Computed values

Crystal  Symmetry  Method  Mean density of states in a window of roughly ±0.4 eV centred on EF [states/eV per atom]
Co₄Hf₃Ni₂Si₆  C2/m  PBE  0.609